{"compound": "sulvanite Cu3NbS4", "space_group": "P-43m", "method": "r2SCAN+rVV10", "density [g/cm³]": 4.25, "energy above competing phases [meV/atom]": -28, "cohesive energy [eV/atom]": 4.62}
{"compound": "Mn3Si", "space_group": "P42/n", "method": "r2SCAN meta-GGA", "shear modulus [GPa]": 62, "Young's modulus [GPa]": 151}
{"compound": "Ni2Fe3Te4", "space_group": "C2/m", "method": "r2SCAN meta-GGA", "shear modulus [GPa]": 24, "Young's modulus [GPa]": 64}
{"compound": "Pb2YSbO6", "space_group": "R3, rhombohedral", "method": "HSEsol", "calculated least direct gap [eV]": 4.08, "density [g/cm³]": 8.44, "energy above competing phases [meV/atom]": 28}
{"compound": "ordered Ge0.5Si0.5O2", "space_group": "C2, monoclinic", "method": "HSE06 hybrid DFT", "calculated least direct gap [eV]": 6.23}
{"compound": "CoTa2Te6", "space_group": "C2/m", "method": "r2SCAN+rVV10", "remark": "the magnetic order is undecided", "net moment [μB per atom]": 0.00}
{"compound": "ZnAlP3", "space_group": "Pnn2", "method": "r2SCAN meta-GGA", "bulk modulus [GPa]": 75}
{"compound": "Dy3CdO2(BH4)2Br4F", "space_group": "P3", "method": "r2SCAN+rVV10, averaged at 300 K", "mean hole mass [mₑ]": 2.68}
{"compound": "FeCrO3", "space_group": "R3c", "method": "r2SCAN+U", "volume [Å³ per atom]": 9.9}
{"compound": "ordered Cu3Ga0.75Al0.25", "space_group": "Im-3m, cubic", "method": "r2SCAN meta-GGA", "energy of formation [eV per atom]": -0.12}
{"compound": "AgCu2TaTe4", "space_group": "P-42m, tetragonal", "system": "H interstitial (H_i)", "method": "the study of a defect (r2SCAN, against HSE06's band edges)", "defect's formation energy in mid-gap, under the growth that favours it [eV]": 1.90}
{"compound": "CuScTi9O20", "space_group": "C2/m, monoclinic", "method": "r2SCAN meta-GGA", "volume [Å³ per atom]": 11.9}